According to r²SCAN+rVV10, Ta2Te6W (space group C2/m, #12) has an interband ε_2 at 0.5 eV of 34, an interband ε_2 at 0.75 eV of 16, an interband ε_2 at 1 eV of 9.7, an interband ε_2 at 1.25 eV of 6.9, an interband ε_2 at 1.5 eV of 5.4 and an interband ε_2 at 2 eV of 9.9. According to r²SCAN, Ca4Ga3Si (space group Pmm2, #25) has a Bader partial charge averaged over Ca sites of 1.35 e, a Bader partial charge averaged over Ga sites of -1.28 e and a Bader partial charge averaged over Si sites of -1.58 e. According to r²SCAN+U+rVV10, GeI4Mn (space group C2/m, #12) has a mean atoms-in-molecules (AIM) basin volume for Mn of 13.7 Å³, a mean atoms-in-molecules (AIM) basin volume for Ge of 18.9 Å³ and a mean atoms-in-molecules (AIM) basin volume for I of 44.0 Å³. According to r²SCAN, C2O6SrTl (space group C2/c, #15) has a theoretical fundamental gap including spin–orbit effects of 0.00 eV. At the r²SCAN level, Ba3Co4Sn16 (space group I4/mmm, #139) shows a magnetic polarization J of 0.021 T and a spin polarization at the Fermi level of 9 %. According to r²SCAN + spin-orbit coupling, GePbS3 (space group P21/c, #14) has a bandgap (r2SCAN, SOC included) of 2.11 eV. As measured, it has a band gap of 2.57 eV (monoclinic). At the r²SCAN level, In4Rb (space group I4/mmm, #139) shows a stiffness coefficient c11 of 46.8 GPa, a stiffness coefficient c12 of 19.1 GPa, a stiffness coefficient c13 of 21.3 GPa, a stiffness coefficient c33 of 62.6 GPa, a stiffness coefficient c44 of 13.3 GPa and a stiffness coefficient c66 of 16.5 GPa. At the r²SCAN level, Ca2CoRhSn4 (space group Amm2, #38) shows a g(E_F) of 0.42 per eV per atom. According to r²SCAN, Al8Au4SiSr (space group P4mm, #99) has a CIE L* of 65, a CIELAB a* of 6, a color parameter b* of -16 and a C* of 17. According to r²SCAN, Ba2Au3Ga4Sb (space group P-4m2) has an electronic density of states N(E_F) with SO coupling of 0.35 per eV per atom. At the r²SCAN+rVV10 level, Cl8CuH2Pu (space group P-1, #2) shows an energy above the hull (EAH) of 35 meV per atom, a cohesive energy of 3.19 eV atom⁻¹, a mass per unit volume of 3.54 g/cm³ and a formation energy with SOC of -1.281 eV atom⁻¹. At the r²SCAN level, Ag4Al8CaSi (space group P4mm, #99) shows an interband ε_2 at 3 eV of 21 and an interband ε_2 at 5 eV of 4.6.